First-principles data

1. CsCl-type PdCu, Pd-site Sb, 1 in every 16 substituted: SOGGA11 (remark: doubtful) density of states N(E) averaged over approximately EF ± 0.4 eV 0.656 states/eV per atom